Calculated properties

At the r2SCAN meta-GGA level, a neutral vacant oxygen site (Va_O) (site 2 of 3) in magnesium titanate (space group No. 2) (30-atom cell) shows a largest shift of a host atom of 0.176 Å.
At the DFT (PBEsol) level, a neutral hydrogen interstitial (H_i) in BaMg4Si3 (space group No. 123) (32-atom cell) shows a largest shift of a host atom of 0.087 Å.
According to r2SCAN meta-GGA, a neutral fluorine interstitial (F_i) in SrAgAs (space group No. 194) (24-atom cell) has a largest shift of a host atom of 0.744 Å.
At the DFT (PBEsol) level, a neutral In vacancy (next to 1 N) in In2NP (space group R3m) (28-atom cell) shows a largest shift of a host atom of 1.482 Å.